Crystal, Symmetry, Method, Atomic volume [A^3/atom]
Cu3 Rh1, "I4/mmm, no. 139", DFT-r2SCAN, 12.1